Calculated properties

Calculations on Cl at the Σ9 (221)[1-10] symmetric tilt grain boundary in fcc Rh (1.15 solute atoms per nm²) with RPBE (remark: the same calculation in r2SCAN missed its lab check) yield a lowest segregation energy E_seg,min with respect to the most stable solute site in bulk Rh (negative if bound) of -1.12 eV.